Simulation summary

## ordered CdTe0.5Se0.5 (R3m, No. 160)
PBE0@PBE results
calculated band gap: 1.65 eV

## In2GaSb3 (P3m1), (11-20) surface, 4.5 Å film
DFT-PBEsol results
calculated band gap: 1.01 eV

## MgCdZnO3 (11-20) (P3m1, No. 156), 6.7 Å film
HSE06@PBE results
calculated band gap: 2.76 eV

## RbNaLi2O2 (100) (Pmn21, No. 31), 5.2 Å film
HSE06@PBE results
calculated band gap: 2.72 eV